r2SCAN run on amorphous In-Ga-Zn-O (In:Ga:Zn = 2:1:1), In atom (bonded to 5 O; 3.20 Å from the defect) at interstitial H (charge -1; as H on metal; nearest metals Zn at 1.6 Å, Ga at 1.8 Å, In at 3.0 Å, In at 3.2 Å and Zn at 3.3 Å) (remark: not checked against measurements; a learned potential made the glass; usually not the lowest form at this charge; without the cell's charged background, about 0.2 eV higher per unit of positive charge; with the core hole its sign may differ) finished: initial-state In 1s binding-energy shift (relative to its element's mean in the defect-free film) = 0.64 eV, initial-state In 1s binding-energy shift (relative to the same atom without the defect) = -0.04 eV
r2SCAN run on amorphous InGaZnO4 of low density (4.75 g/cm³), In atom (bonded to 6 O; 2.72 Å from the defect) at interstitial H (charge +1; as a hydroxyl; nearest metals Ga at 2.4 Å, In at 2.7 Å, Ga at 3.3 Å, Zn at 3.5 Å and Ga at 3.7 Å) (remark: not checked against measurements; a learned potential made the glass; without the cell's charged background, about 0.2 eV higher per unit of positive charge; with the core hole its sign may differ) finished: initial-state In 1s binding-energy shift (relative to its element's mean in the defect-free film) = -0.10 eV, initial-state In 1s binding-energy shift (relative to the same atom without the defect) = 0.10 eV
r2SCAN run on amorphous In2O3, In atom (bonded to 5 O; 2.17 Å from the defect) at an O vacancy (charge +2; the missing O was bonded to 4 In; nearest metals In at 2.1 Å, In at 2.2 Å, In at 2.3 Å, In at 2.7 Å and In at 3.5 Å) (remark: not checked against measurements; a learned potential made the glass; the structure isn't a minimum in HSE06; includes a lasting rearrangement of the glass; without the cell's charged background, about 0.2 eV higher per unit of positive charge; with the core hole its sign may differ) finished: initial-state In 1s binding-energy shift (relative to its element's mean in the defect-free film) = 0.01 eV, initial-state In 1s binding-energy shift (relative to the same atom without the defect) = 0.21 eV
r2SCAN run on amorphous In-Ga-Zn-O (In:Ga:Zn = 3:1:2), In atom (bonded to 6 O; 3.82 Å from the defect) at an O vacancy holding two H (charge 0; as two H on metals; the missing O was bonded to 2 In, 1 Ga and 1 Zn; nearest metals In at 2.1 Å, In at 2.1 Å, Ga at 2.3 Å, Zn at 2.8 Å and Ga at 3.3 Å) (remark: not checked against measurements; a learned potential made the glass; includes a lasting rearrangement of the glass; with the core hole its sign may differ) finished: initial-state In 1s binding-energy shift (relative to its element's mean in the defect-free film) = -0.42 eV, initial-state In 1s binding-energy shift (relative to the same atom without the defect) = 0.02 eV
r2SCAN run on amorphous In-Zn oxide (In:Zn = 1:2), In atom (bonded to 6 O; 3.82 Å from the defect) at an O vacancy (charge +2; the missing O was bonded to 3 In and 2 Zn; nearest metals Zn at 2.2 Å, In at 2.4 Å, In at 2.4 Å, Zn at 2.4 Å and In at 2.6 Å) (remark: not checked against measurements; a learned potential made the glass; without the cell's charged background, about 0.2 eV higher per unit of positive charge; with the core hole its sign may differ) finished: initial-state In 1s binding-energy shift (relative to its element's mean in the defect-free film) = -0.23 eV, initial-state In 1s binding-energy shift (relative to the same atom without the defect) = 0.15 eV
r2SCAN run on amorphous In-Ga-Zn-O (In:Ga:Zn = 3:2:1), In atom (with a share of the trapped electrons; neighbours O at 2.16, 2.28, 2.31 and 2.38 Å; nearest metal In at 2.89 Å; 5.52 Å from the defect) at interstitial H (charge -1; as a hydroxyl; nearest metals Ga at 2.3 Å, Zn at 2.5 Å, Ga at 2.6 Å, In at 2.8 Å and In at 2.8 Å) (remark: not checked against measurements; a learned potential made the glass; metals trap two of the electrons, and in HSE06 such forms are almost never as stable as charge +1; includes a lasting rearrangement of the glass; without the cell's charged background, about 0.2 eV higher per unit of positive charge; with the core hole its sign may differ) finished: initial-state In 1s binding-energy shift (relative to its element's mean in the defect-free film) = 0.58 eV, initial-state In 1s binding-energy shift (relative to the same atom without the defect) = 0.08 eV
r2SCAN run on amorphous In-Ga-Zn-O (In:Ga:Zn = 2:1:3), In atom (bonded to 6 O; 3.31 Å from the defect) at an O vacancy holding one H (charge +1; as H on metal; the missing O was bonded to 2 In and 1 Zn; nearest metals Zn at 1.8 Å, In at 2.0 Å, In at 2.3 Å, In at 3.3 Å and Zn at 3.5 Å) (remark: not checked against measurements; a learned potential made the glass; without the cell's charged background, about 0.2 eV higher per unit of positive charge; with the core hole its sign may differ) finished: initial-state In 1s binding-energy shift (relative to its element's mean in the defect-free film) = 0.01 eV, initial-state In 1s binding-energy shift (relative to the same atom without the defect) = -0.01 eV
r2SCAN run on amorphous In-Ga-Zn oxide (In:Ga:Zn = 4:2:3), In atom (with a share of the trapped electrons; neighbours O at 2.17, 2.25, 2.28 and 2.53 Å; nearest metal In at 3.10 Å; 3.25 Å from the defect) at an O vacancy (charge 0; the missing O was bonded to 2 In and 2 Zn; nearest metals In at 2.1 Å, Zn at 2.1 Å, Zn at 2.6 Å, In at 3.2 Å and In at 3.5 Å) (remark: not checked against measurements; a learned potential made the glass; it may ionize in a larger cell; includes a lasting rearrangement of the glass; with the core hole its sign may differ) finished: initial-state In 1s binding-energy shift (relative to its element's mean in the defect-free film) = 0.64 eV, initial-state In 1s binding-energy shift (relative to the same atom without the defect) = 0.68 eV
r2SCAN run on amorphous In-Ga-Zn-O (In:Ga:Zn = 2:1:2), In atom (bonded to 6 O; 3.33 Å from the defect) at interstitial H (charge -1; as a hydroxyl; nearest metals Ga at 2.3 Å, In at 2.4 Å, In at 2.6 Å, Zn at 2.7 Å and In at 2.9 Å) (remark: not checked against measurements; a learned potential made the glass; metals trap two of the electrons, and in HSE06 such forms are almost never as stable as charge +1; without the cell's charged background, about 0.2 eV higher per unit of positive charge; with the core hole its sign may differ) finished: initial-state In 1s binding-energy shift (relative to its element's mean in the defect-free film) = -0.20 eV, initial-state In 1s binding-energy shift (relative to the same atom without the defect) = 0.00 eV
r2SCAN run on amorphous In-Ga-Zn-O (In:Ga:Zn = 3:1:1), In atom (bonded to 6 O; 3.61 Å from the defect) at interstitial H (charge -1; as H on metal; nearest metals In at 1.8 Å, Ga at 1.8 Å, In at 3.1 Å, Ga at 3.1 Å and In at 3.4 Å) (remark: not checked against measurements; a learned potential made the glass; usually not the lowest form at this charge; without the cell's charged background, about 0.2 eV higher per unit of positive charge; with the core hole its sign may differ) finished: initial-state In 1s binding-energy shift (relative to its element's mean in the defect-free film) = -0.69 eV, initial-state In 1s binding-energy shift (relative to the same atom without the defect) = -0.32 eV
r2SCAN run on amorphous In-Ga-Zn-O (In:Ga:Zn = 10:1:1), In atom (with a share of the trapped electrons; neighbours O at 2.11, 2.14, 2.26 and 2.27 Å; nearest metal In at 3.11 Å; 1.75 Å from the defect) at an O vacancy holding one H (charge -1; as H on metal; the missing O was bonded to 4 In; nearest metals In at 1.7 Å, In at 1.9 Å, In at 2.2 Å, In at 3.1 Å and In at 3.7 Å) (remark: not checked against measurements; a learned potential made the glass; it may ionize in a larger cell; metals trap two of the electrons, and in HSE06 such forms are almost never as stable as charge +1; without the cell's charged background, about 0.2 eV higher per unit of positive charge; with the core hole its sign may differ) finished: initial-state In 1s binding-energy shift (relative to its element's mean in the defect-free film) = 0.04 eV, initial-state In 1s binding-energy shift (relative to the same atom without the defect) = 0.22 eV
r2SCAN run on a-InZnO (In:Zn = 1:3), In atom (bonded to 6 O; 3.91 Å from the defect) at an O vacancy (charge +2; the missing O was bonded to 1 In and 4 Zn; nearest metals Zn at 2.0 Å, Zn at 2.0 Å, In at 2.3 Å, Zn at 2.8 Å and Zn at 2.9 Å) (remark: not checked against measurements; a learned potential made the glass; without the cell's charged background, about 0.2 eV higher per unit of positive charge; with the core hole its sign may differ) finished: initial-state In 1s binding-energy shift (relative to its element's mean in the defect-free film) = -0.04 eV, initial-state In 1s binding-energy shift (relative to the same atom without the defect) = 0.03 eV
r2SCAN run on amorphous In-Ga-Zn oxide (In:Ga:Zn = 4:1:1), In atom (bonded to 5 O; to 6 O without the defect; 2.56 Å from the defect) at interstitial H (charge +1; as a hydroxyl; nearest metals Ga at 2.4 Å, In at 2.6 Å, In at 2.6 Å, In at 2.9 Å and Ga at 3.2 Å) (remark: not checked against measurements; a learned potential made the glass; without the cell's charged background, about 0.2 eV higher per unit of positive charge; with the core hole its sign may differ) finished: initial-state In 1s binding-energy shift (relative to its element's mean in the defect-free film) = 0.45 eV, initial-state In 1s binding-energy shift (relative to the same atom without the defect) = 0.22 eV
r2SCAN run on amorphous In-Ga-Zn-O (In:Ga:Zn = 2:3:1), In atom (bonded to 6 O; to 5 O without the defect; 2.76 Å from the defect) at interstitial H (charge -1; as a hydroxyl; nearest metals Zn at 2.5 Å, Ga at 2.6 Å, In at 2.8 Å, In at 2.9 Å and In at 3.0 Å) (remark: not checked against measurements; a learned potential made the glass; metals trap two of the electrons, and in HSE06 such forms are almost never as stable as charge +1; includes a lasting rearrangement of the glass; without the cell's charged background, about 0.2 eV higher per unit of positive charge; with the core hole its sign may differ) finished: initial-state In 1s binding-energy shift (relative to its element's mean in the defect-free film) = -0.32 eV, initial-state In 1s binding-energy shift (relative to the same atom without the defect) = -0.42 eV
r2SCAN run on a-InZnO (In:Zn = 1:5), In atom (bonded to 5 O; 3.12 Å from the defect) at interstitial H (charge +1; as a hydroxyl; nearest metals Zn at 2.4 Å, Zn at 2.5 Å, Zn at 2.6 Å, Zn at 2.6 Å and Zn at 2.7 Å) (remark: not checked against measurements; a learned potential made the glass; includes a lasting rearrangement of the glass; without the cell's charged background, about 0.2 eV higher per unit of positive charge; with the core hole its sign may differ) finished: initial-state In 1s binding-energy shift (relative to its element's mean in the defect-free film) = -0.38 eV, initial-state In 1s binding-energy shift (relative to the same atom without the defect) = -0.22 eV
r2SCAN run on amorphous In-Ga-Zn-O (In:Ga:Zn = 2:2:1), In atom (bonded to 5 O; 2.90 Å from the defect) at interstitial H (charge -1; as a hydroxyl; nearest metals In at 2.5 Å, In at 2.7 Å, Ga at 2.8 Å, In at 2.8 Å and In at 2.9 Å) (remark: not checked against measurements; a learned potential made the glass; metals trap two of the electrons, and in HSE06 such forms are almost never as stable as charge +1; without the cell's charged background, about 0.2 eV higher per unit of positive charge; with the core hole its sign may differ) finished: initial-state In 1s binding-energy shift (relative to its element's mean in the defect-free film) = -0.13 eV, initial-state In 1s binding-energy shift (relative to the same atom without the defect) = -0.07 eV
r2SCAN run on a-InGaO (In:Ga = 1:1), In atom (bonded to 6 O; to 7 O without the defect; 3.28 Å from the defect) at interstitial H (charge -1; as a hydroxyl; nearest metals Ga at 2.4 Å, Ga at 2.5 Å, In at 2.7 Å, In at 2.7 Å and Ga at 2.7 Å) (remark: not checked against measurements; a learned potential made the glass; metals trap two of the electrons, and in HSE06 such forms are almost never as stable as charge +1; includes a lasting rearrangement of the glass; without the cell's charged background, about 0.2 eV higher per unit of positive charge; with the core hole its sign may differ) finished: initial-state In 1s binding-energy shift (relative to its element's mean in the defect-free film) = 0.04 eV, initial-state In 1s binding-energy shift (relative to the same atom without the defect) = -0.18 eV
r2SCAN run on a-InZnO (In:Zn = 5:1), In atom (with a share of the trapped electrons; neighbours O at 2.08, 2.20, 2.21 and 2.28 Å; nearest metal Zn at 2.98 Å; 2.12 Å from the defect) at an O vacancy (charge 0; the missing O was bonded to 4 In; nearest metals In at 2.0 Å, In at 2.1 Å, In at 2.3 Å, In at 2.4 Å and In at 3.5 Å) (remark: not checked against measurements; a learned potential made the glass; it may ionize in a larger cell; with the core hole its sign may differ) finished: initial-state In 1s binding-energy shift (relative to its element's mean in the defect-free film) = 0.23 eV, initial-state In 1s binding-energy shift (relative to the same atom without the defect) = 0.26 eV
r2SCAN run on amorphous In-Ga-Zn oxide (In:Ga:Zn = 5:1:3), In atom (bonded to 6 O; 4.00 Å from the defect) at an O vacancy (charge +2; the missing O was bonded to 3 In and 1 Ga; nearest metals In at 2.3 Å, In at 2.3 Å, Ga at 2.5 Å, In at 2.6 Å and In at 3.4 Å) (remark: not checked against measurements; a learned potential made the glass; without the cell's charged background, about 0.2 eV higher per unit of positive charge; with the core hole its sign may differ) finished: initial-state In 1s binding-energy shift (relative to its element's mean in the defect-free film) = 0.15 eV, initial-state In 1s binding-energy shift (relative to the same atom without the defect) = 0.25 eV
r2SCAN run on amorphous In-Ga-Zn oxide (In:Ga:Zn = 1:1:2), In atom (bonded to 6 O; 2.35 Å from the defect) at an O vacancy holding one H (charge +1; as H on metal; the missing O was bonded to 3 In and 1 Zn; nearest metals Zn at 1.9 Å, In at 2.2 Å, In at 2.3 Å, In at 2.7 Å and Zn at 3.6 Å) (remark: not checked against measurements; a learned potential made the glass; includes a lasting rearrangement of the glass; without the cell's charged background, about 0.2 eV higher per unit of positive charge; with the core hole its sign may differ) finished: initial-state In 1s binding-energy shift (relative to its element's mean in the defect-free film) = 0.32 eV, initial-state In 1s binding-energy shift (relative to the same atom without the defect) = 0.08 eV
r2SCAN run on a-InGaO (In:Ga = 3:1), In atom (bonded to 5 O; 3.90 Å from the defect) at an O vacancy (charge +2; the missing O was bonded to 1 In and 2 Ga; nearest metals Ga at 2.1 Å, In at 2.3 Å, Ga at 2.8 Å, In at 3.4 Å and Ga at 3.4 Å) (remark: not checked against measurements; a learned potential made the glass; includes a lasting rearrangement of the glass; without the cell's charged background, about 0.2 eV higher per unit of positive charge; with the core hole its sign may differ) finished: initial-state In 1s binding-energy shift (relative to its element's mean in the defect-free film) = 0.13 eV, initial-state In 1s binding-energy shift (relative to the same atom without the defect) = 0.32 eV
r2SCAN run on amorphous In-Ga-Zn-O (In:Ga:Zn = 1:2:1), In atom (bonded to 6 O; to 5 O without the defect; 2.62 Å from the defect) at interstitial H (charge +1; as a hydroxyl; nearest metals Ga at 2.5 Å, Ga at 2.5 Å, In at 2.6 Å, Ga at 2.9 Å and Ga at 3.3 Å) (remark: not checked against measurements; a learned potential made the glass; without the cell's charged background, about 0.2 eV higher per unit of positive charge; with the core hole its sign may differ) finished: initial-state In 1s binding-energy shift (relative to its element's mean in the defect-free film) = -0.30 eV, initial-state In 1s binding-energy shift (relative to the same atom without the defect) = -0.27 eV
r2SCAN run on amorphous In-Ga-Zn-O (In:Ga:Zn = 1:1:4), In atom (bonded to 6 O; 3.92 Å from the defect) at an O vacancy holding one H (charge -1; as H on metal; the missing O was bonded to 1 In and 3 Zn; nearest metals Zn at 1.6 Å, Zn at 1.8 Å, In at 2.0 Å, Zn at 2.1 Å and Zn at 3.5 Å) (remark: not checked against measurements; a learned potential made the glass; it may ionize in a larger cell; metals trap two of the electrons, and in HSE06 such forms are almost never as stable as charge +1; without the cell's charged background, about 0.2 eV higher per unit of positive charge; with the core hole its sign may differ) finished: initial-state In 1s binding-energy shift (relative to its element's mean in the defect-free film) = -0.03 eV, initial-state In 1s binding-energy shift (relative to the same atom without the defect) = 0.06 eV
r2SCAN run on amorphous In-Ga-Zn oxide (In:Ga:Zn = 5:1:6), In atom (bonded to 5 O; 3.95 Å from the defect) at an O vacancy holding one H (charge +1; as H on metal; the missing O was bonded to 1 In, 1 Ga and 2 Zn; nearest metals Ga at 1.8 Å, Zn at 2.0 Å, In at 2.1 Å, Zn at 2.7 Å and Zn at 3.0 Å) (remark: not checked against measurements; a learned potential made the glass; without the cell's charged background, about 0.2 eV higher per unit of positive charge; with the core hole its sign may differ) finished: initial-state In 1s binding-energy shift (relative to its element's mean in the defect-free film) = 0.18 eV, initial-state In 1s binding-energy shift (relative to the same atom without the defect) = 0.34 eV